{"compound": "clean TiN(100) versus NH2/NH-terminated amorphous Si3N4 (4.3 and 4.3 nm⁻², respectively)", "system": "initial uptake of RuO4 after the inhibitor pyridine (100 Pa; a layer with a one-molecule gap in each cell wherever it stays), under 10 Pa of precursor", "method": "transition-state theory on optB88-vdW//r2SCAN+rVV10 (no better than guessing on published processes)", "remark": "r2SCAN+rVV10 missed its lab check on sticking probabilities; first steps on ideal surfaces, not a film's selectivity; one patch of a glass that a learned potential made; the slab has a lower form; this approach missed its lab check on selectivity; uptake on TiN(100) may be too high", "log10 of the uptake rate ratio, TiN(100) versus Si3N4, 150 °C": 7.9, "log10 of the uptake rate ratio, TiN(100) versus Si3N4, 250 °C": 7.3}